Calculated properties

Task: estimate the PBEsol ΔSCF on r2SCAN+rVV10 geometries result for a C atom (in C4H11O2Si; bonded to 2 H, C and Si) of the adsorbed product of the step O-Si(nPr)(OMe)2* + H2O → O-Si(nPr)(OH)(OMe)* + MeOH (earlier: Si(nPr)(OMe)3 binds at O-H and loses OMe as MeOH) on amorphous SiO2 with 4.1 OH per nm² (coverage 0.69 per nm²) (remark: its lab check passed, but had no case like this; one small patch, and a learned potential made the glass; the surface is metastable, as it has a lower form; the product may have lower forms).
Answer: C 1s XPS peak position on a binding-energy scale zeroed at the adsorbate-free surface's vacuum level and calibrated with one measured line 289.71 eV